First-principles data

formula & system & functional & remark & quadrupole interaction constant eQV_zz/h for zirconium-91 [MHz] \\
\hline
monoclinic zirconia & Zr$_\text{i}$, charge +1, spin 1/2, about C1 symmetry, nucleus: Zr with 7 O at 2.05 to 2.28 Å, 5.32 Å from the atom with the most spin & DD-PBE0 on HSE06 geometries & not checked against measurements & -27.5 \\